## MnBi2S2Te2, ultrathin sheet
GGA-PBE results
remark: doubtful
ionization potential: 4.37 eV

## WAg (space group Pm-3m, #221), at 4 GPa
GGA-PBE results
electronic density of states near the Fermi level (within about 0.2 eV): 1.248 states/eV per atom
average Fermi velocity: 3.796 10⁵ m/s